Simulation summary

Within r2SCAN+rVV10, a Cl atom (in BCl2; bonded to B; one of 2 alike) of reacted BCl3 (split into CH3BCl2 (with CH3 from the slab, with no bond to the surface) and Cl (on Si)) on amorphous SiO₂ terminated with 2.1 OSiMe3 and 2.1 OH per nm² (coverage 0.69 per nm²) (remark: one small patch, and a learned potential made the glass; the surface is metastable, as it has a lower form; other products may be lower) is found to have a Cl-B bond distance of 1.76 Å and a height h above the top non-H atom of the adsorbate-free slab of -1.8 Å.